monoclinic NiGa$_{2}$S$_{4}$ (nickel gallium sulfide) (space group No. 12), ε$_{biax}$ = -1.5% in the (001) plane by rev-vdW-DF2 => lattice constant a 6.177 Å, lattice constant b 3.555 Å, lattice constant c 12.12 Å, density 4.073 g/cm³, mean distance to the nearest neighbour 2.282 Å, shortest distance from Ga to its first shell of neighbours 2.240 Å
orthorhombic TiNbCo$_{2}$Cu (space group No. 40) by r2SCAN+rVV10 (remark: doubtful: it includes the strain energy of another functional's geometry) => formation energy -0.1 eV per atom
La4SnPTe2 (space group P2/m) by PBEsol+SOC => theoretical band gap 0.0 eV
monoclinic Rb8SeSTe2 (space group No. 10) by HSE => volume 47 Å³ per atom
Ta2Ag3 (space group I4/mmm) by r²SCAN => density 13.15 g/cm³, mean distance to the nearest neighbour 2.840 Å, lattice constant a 2.840 Å, lattice constant c 21.46 Å, mean distance from the Ag site to its 12 nearest neighbours 2.905 Å
monoclinic C$_{7}$H$_{3}$IN$_{4}$ (space group No. 4), 4.5 GPa by HSE06+D3(BJ) (remark: doubtful) => electron effective mass 2.47 electron masses
O3-type sodium cobalt oxide, +1% axial strain in the [1-100] direction by GGA-PBEsol => volume 9 Å³ per atom
rhombohedral Ac$_{2}$SH$_{4}$ (space group No. 166) by TM => electron effective mass 0.60 electron masses
cubic RbKHgTe (space group No. 216) by optB88-vdW => lowest optical phonon at the zone centre (negative if imaginary) 50.41 cm⁻¹
FeCo5Ga2 (space group I4/mmm), -1% uniaxial strain along [100] by GGA-PBEsol => volume 11 Å³ per atom
rhombohedral NiF$_{3}$ (nickel trifluoride) (space group No. 148) by DFT-LDA => magnetic moment 0.2 μB per atom
PdCu15 (space group P-6m2) by GGA-PBEsol => density of states within about 0.4 eV of the Fermi level 0.352 states/eV per atom